Simulation summary

NaNO in P2_1/c, monoclinic, chlorine atom occupying an oxygen lattice site (Cl_O), 4e site (0.03, 0.15, 0.86), in equilibrium with the decomposition products of the host by r2SCAN with HSE06 band edges => E_f(q = +1, EF = E_VBM) 0.97 eV, E_f(q = 0, EF = E_VBM) 2.40 eV, E_f(q = -1, EF = E_VBM) 5.21 eV
chromium aluminium carbide MAX phase, neutral aluminum vacancy (V_Al), Al-rich by DFT-r2SCAN => formation energy without structural relaxation 2.86 eV, Δμ_tot 0.8 μ_B
SrS3 in Aea2, interstitial H, in the growth that favours it most by r2SCAN+rVV10 with HSE06 band edges => E_f(q = +1, EF = E_VBM) 1.20 eV, E_f(q = 0, EF = E_VBM) 1.27 eV, E_f(q = -1, EF = E_VBM) 1.57 eV
(0 1 0)-oriented orthorhombic perovskite strontium metaplumbate surface, terminated by half a plane of O over SrO, from the bulk band edges by DFT-HSE06 => ionization potential 6.2 eV
(0 0 1)-oriented Ni4CeSi surface in Cmmm, orthorhombic, terminated by CeNi2 over Ni2Si by DFT-r2SCAN => E_vac − EF 3.8 eV
(21-30)-oriented GaScO3 surface in P6_3cm, hexagonal, terminated by half a plane of O over 0.5 Ga (out of ScGaO), half a plane of O, ScGa0.5O2 (out of GaScO3) and GaScO3, from the bulk band edges by DFT-r2SCAN => EA 2.7 eV
IrSrO4 in C2/c, monoclinic, strontium diffusion via vacancies, ion charge: 2, path: the easiest by HSE06 on a learned potential's paths => activation energy for migration 0.65 eV
zinc-blende gallium(III) arsenide, interstitial hydrogen atom complexed with a carbon atom occupying an arsenic lattice site (H_i–C_As) by DFT-HSE06 => E_bind for p-type limit, EF = Ev (> 0 is attractive) 1.42 eV, E_bind for EF = Ev + Eg/2 (> 0 is attractive) 1.42 eV, E_bind for n-type limit, EF = Ec (> 0 is attractive) 0.54 eV, E_bind for neutral pair from neutral constituents (> 0 is attractive) 2.77 eV
rock-salt magnesia, nitrogen diffusing interstitially, +1 charge state, unpaired electrons: 2 by DFT-r2SCAN => Em (3D) 2.39 eV
Ni0.5Ru0.5Si in P2_13, cubic, random solid solution by DFT-r2SCAN (remark: Its Ni was calculated without spin, though such an ion may have a moment. In our three tests the state with spin was the lower, so these values may be a wrong state's) => E_mix -52.9 meV/atom, regular-solution interaction parameter -0.423 eV per shared site, theoretical density 7.44 g/cm^3, volume in excess of the Vegard's law prediction 0.0 %
Ca3AsBr3 in Pm-3m, (110) surface, ending in half a plane of Ca2Br2 over CaAsBr, from the bulk band edges by DFT-HSE06 => EA 1.3 eV
SnBi12O20 in I23, cubic, tin vacancy (V_Sn) by DFT-HSE06 => ε(+/4-) − Ev 1.44 eV, Ec − ε(+/4-) 2.08 eV
(0 0 1)-oriented Sn3HgSbP surface in P2_1/m, monoclinic, terminated by Sb over 2 Sn by r2SCAN+rVV10 => scalar surface stress ½ Tr f (positive if tensile) 0.4 N/m
Pt0.25W0.75Se2 in P6_3/mmc, hexagonal, random solid solution by r2SCAN+rVV10 (remark: The cell didn't keep the structure that is given, since its atoms lie 0.35 Å (rms) from their sites, so its values are those of a distorted form) => E_mix 32.5 meV/atom, regular-solution interaction parameter 0.520 eV per shared site, net spin magnetic moment per atom 0.00 μB per atom, theoretical density 8.76 g/cm^3, volume in excess of the Vegard's law prediction 4.7 %
MgCa5Te6 in C2/m, monoclinic, self-trapped hole polaron by r2SCAN+rVV10 (remark: no self-trapped carrier was found) => self-trapping energy 0.00 eV
(10-11)-oriented Y8SiTe4Se3 surface in R-3m, rhombohedral, terminated by half a plane of Y over Te2Se2, 2 Y and 2 Y by r2SCAN+rVV10 => E_vac − EF 2.7 eV